First-principles data

At the r²SCAN with spin–orbit coupling level, electrons in LuBi2O4Cl (space group P4/mmm) shows a Seebeck coefficient at 300 K and a carrier concentration of 1e+18 cm⁻³ of -347 μV K⁻¹, a Seebeck coefficient at 300 K and a carrier concentration of 1e+19 cm⁻³ of -163 μV K⁻¹ and a Seebeck coefficient at 300 K and a carrier concentration of 1e+20 cm⁻³ of -47 μV K⁻¹.
According to r2SCAN meta-GGA, danburite (CaSi₂B₂O₈) has a Fröhlich polaron constant α of conduction electrons of 2.32, a polaron binding energy E_pol (electron) of 194 meV, an electron-polaron mass m_pol of 0.86 m0, a valence-band Fröhlich constant of 11.7 and a mean energy of the longitudinal polar phonons of 81 meV.